DFT results

- α-quartz SiO2 in P3221, pair made of a Si monovacancy and S at the O position, charge -1, spin 1/2, about C1 symmetry, nucleus: O with 1 S at 1.63 Å and 1 Si at 1.65 Å, 1.63 Å from the atom with the most spin: PBEsol on HSE06 geometries (remark: this charge is never the stable one) isotropic ¹⁷O hyperfine coupling a -2.00 MHz, axial ¹⁷O hyperfine coupling b (A∥ = a + 2b) -13.7 MHz, quadrupole coupling eQVzz/h of ¹⁷O -9.40 MHz, net spin on the atom (in its Voronoi cell) 0.079 electrons
- fluorinated monoclinic HfO2(-111), with 18.3 F per nm², ligand transfer F* + SiCl(CH3)3 → Cl* + SiF(CH3)3, which hands Cl to a top Hf atom (originally bonded to 5 F and 3 O), 1.31 nm² cell: rev-vdW-DF2//r2SCAN+rVV10 (remark: not checked against measurements; a surface atom is also pulled from its site; the product has a lower form; the starting site has a lower form; the surface is metastable, as it has a lower form) reaction energy (from the separated reactants to the separated products) 0.34 eV, desorption energy of the gaseous product 0.22 eV